Simulation summary

DD-PBE0 on HSE06 geometries gives Ti$_{Hf}$-Zr$_{Hf}$ in monoclinic HfO$_2$ in P2$_1$/c (q = -2, S = 1, approximate C1 symmetry) a total spin-up minus spin-down population of the Hf atoms of 0.10 electrons, a total spin-up minus spin-down population of the O atoms of 0.28 electrons, a total spin-up minus spin-down population of the Ti atoms of 1.59 electrons and a total spin-up minus spin-down population of the Zr atoms of 0.02 electrons.